DFT results

- 4H-SiC (P63mc), Cu on Si's site, 4H polytype, hexagonal (h) Si site, neutral, 3 unpaired electrons, 1e20 defects/cm³, averaged over directions: PBEsol (partly with r2SCAN force constants) + T-matrix and Boltzmann transport (remark: the same calculation in r2SCAN missed its lab check; leaves out scattering by the defect's spin or reorientation; from a small supercell, whose images affect the defect strongly) thermal conductivity (lattice part, 200 K) 320 W/(m·K), thermal conductivity (lattice part, 400 K) 135 W/(m·K), thermal conductivity (lattice part, 600 K) 91.4 W/(m·K)